Calculated properties

| compound | case | theory | nuclear quadrupole coupling constant C_Q of ⁷³Ge [MHz] | η_Q | Voronoi atomic spin population ρ [electrons] |
|---|---|---|---|---|---|
| sapphire (Al2O3) | Ge_Al–Ca_Al, charge +2, spin 1, about C1 symmetry, nucleus: Ge with 6 O at 1.87 to 1.93 Å, part of the defect, 5.3 Å from the atom with the most spin | HSE06 hybrid DFT | -4.42 | 0.46 | 0.000 |